DFT results

Formula	Space group	System	Method	Result
diamond cubic Si	Fd3̄m	Ge_Si-Se_Si associate	HSE06	(+/2+) defect level above the top of the valence band 0.57 eV; (+/2+) defect level below the bottom of the conduction band 0.58 eV; (0/+) defect level above the top of the valence band 0.92 eV; donor ionization energy (0/+) 0.22 eV
zinc tin selenide (Zn₂SnSe₄)	I4̄	point defect Al_Zn, 2c position, (x, y, z) = (0, 0.5, 0.25)	HSE06	(0/+) defect level above the top of the valence band 1.75 eV; donor ionization energy (0/+) 0.02 eV